Simulation summary

formula	symmetry	system	experimental value	method	remark	result
ordered Sc0.5In0.5N	Pmc21	substitutional zirconium impurity at the scandium site (Zr_Sc), 1 of 8 replaced	-	DFT-HSE06	doubtful: it includes the strain energy of another functional's geometry	ΔE_sub 1.04 eV
Y5ScNi2Zn4	C2/m	-	-	DFT-HSE06	-	theoretical E_gap 0.00 eV
MoCr	Pm-3m	-	-	DFT-r2SCAN	-	lattice constant a 3.003 Å; mass per unit volume 9.070 g cm⁻³; average nearest-neighbour interatomic distance 2.601 Å; shortest nearest-neighbor distance 2.601 Å
YInI6	C2	sheet, 1 layer	-	PET-OMAD-S+D3(BJ) (machine-learned potential)	-	cleaving energy 0.34 J m⁻²
ordered In0.75Ga0.125Al0.125N	Pm	neutral interstitial nitrogen (N_i), 32-site supercell	-	r²SCAN+rVV10	-	total magnetic moment per cell 1.031 μB; highest spin magnetic moment among all atomic sites 0.344 μB
Hf6Ga2N	Fm-3m	-	-	DFT-r2SCAN	-	bulk modulus 142 GPa
TiPd4Al3	R-3m	Zn substituting for Al (site 1 of 2), 1 in 12	-	DFT-HSE06	-	electronic DOS in a window of about ±0.4 eV centered on the Fermi energy 0.351 states/eV per atom
PtAgCu2 (100) surface	I4/mmm	d_slab = 4.0 Å	-	DFT-HSE06	-	work function φ 4.54 eV
MgTa2O6	P42/mnm	Pt substituting for Mg, 1 in 4	-	r²SCAN+rVV10	-	ΔE_sub 7.41 eV
Hf2AlSi2	Immm	neutral missing aluminum atom (v_Al), 30-site supercell	-	DFT-r2SCAN	-	electronic DOS in a window of about ±0.4 eV centered on the Fermi energy 0.331 states/eV per atom
ordered YAs0.5Sb0.5	R-3m	substitutional hafnium impurity at the yttrium site (Hf_Y), 1 of 14 replaced	-	PET-OMat-S (machine-learned potential)	-	ΔE_sub 1.34 eV
Nb9Te16Se2	P1	small pair separation	-	SCAN+rVV10	-	electronic DOS in a window of about ±0.4 eV centered on the Fermi energy 0.425 states/eV per atom
Hf4CuSi	P4/mcc	-	-	DFT-HSE06	-	electronic DOS in a window of about ±0.4 eV centered on the Fermi energy 0.764 states/eV per atom
PaO2 (protactinium dioxide)	Fm-3m	(110) surface plane, d_slab = 5.7 Å	-	PET-OMat-S (machine-learned potential)	-	surface energy σ 1.18 J m⁻²
Mn3Zn2Ga2	C2/m	(100) surface, 13.4 Å film	-	PBEsol+DMFT	-	largest long-lived d-shell local moment in the paramagnetic state 3.109 μB; max. instantaneous d moment 3.337 μB
Y2ZrN3 (10-10) surface	P-3m1	d_slab = 5.8 Å	-	DFT-PBEsol	-	electronic DOS in a window of about ±0.2 eV centered on the Fermi energy 0.309 states/eV per atom
TaNbVW (110) surface	F-43m	d_slab = 4.5 Å	-	PET-OMat-S (machine-learned potential)	-	surface energy σ 2.35 J m⁻²
TiCrAl6	P4/mmm	-	-	DFT-PBEsol	-	electronic DOS in a window of about ±0.4 eV centered on the Fermi energy 0.490 states/eV per atom; DOS spin polarization near E_F 7.68 %; highest spin magnetic moment among all atomic sites 1.768 μB
Cu5Al2Si (100) surface	I4/mmm	d_slab = 7.5 Å	-	DFT-PBEsol	doubtful: the cells may differ in a second way, such as a distortion that only some of them made, so their differences needn't come from the stated change	work function φ 4.41 eV
Hf2CSn (11-20) surface	R3m	d_slab = 6.6 Å	-	HSEsol	-	electronic DOS in a window of about ±0.2 eV centered on the Fermi energy 0.550 states/eV per atom
MnRh3Ga2	P2/m	-	-	DFT-HSE06	-	volume 13.7 Å³/atom
Mg2CdS2Se	Cmc21	-	-	MACE-MPA-0 (machine-learned potential)	-	volume 25.5 Å³/atom
ordered In0.2Al0.8As0.2Sb0.8	R3m	-	-	DFT-r2SCAN	-	lattice constant a 4.351 Å; c-axis length 53.40 Å
PdNiTe (010) surface	Pnma	d_slab = 9.4 Å	-	DFT-PBEsol	-	surface energy σ 1.01 J m⁻²
Co8Ni	I4/mmm	neutral missing cobalt atom (v_Co) (next to 11 Co and 1 Ni), Ni-rich case, periodic cell with 27 atoms	-	PET-OMat-S (machine-learned potential)	-	E_f 1.69 eV
Zr3S3Se2Te	P3m1	substitutional antimony impurity at the zirconium site (Sb_Zr) (next to 6 S), 1 of 12 replaced	-	r²SCAN+D3(BJ)	-	ΔE_sub 4.75 eV
BiInSe3 (010) surface	Pnma	d_slab = 6.1 Å	-	DFT-r2SCAN	-	surface energy σ 0.41 J m⁻²
ScPdGa	P-62m	-	-	DFT-PBEsol	-	volume 16.8 Å³/atom
gamma-TeO2	P212121	Pd substituting for Te, 25% Pd	undoped TeO2 (α, P41212): optical gap = 3.75 eV	AM05	-	theoretical width of the largest electronic gap close to E_F 1.595 eV; theoretical HOMO-LUMO gap 0.000 eV
LaIr2CoAl4	R-3m	substitutional rhodium impurity at the iridium site (Rh_Ir), 1 of 8 replaced	-	DFT-PBEsol	-	ΔE_sub -0.08 eV
CsI2Br (cesium bromodiiodide)	Pnma	(001) surface plane, d_slab = 4.8 Å	-	r²SCAN+SOC	doubtful: it includes the strain energy of another functional's geometry	surface energy σ 0.10 J m⁻²
Y4SnSiS2	I-4m2	-	-	vdW-DF	-	volume 25.5 Å³/atom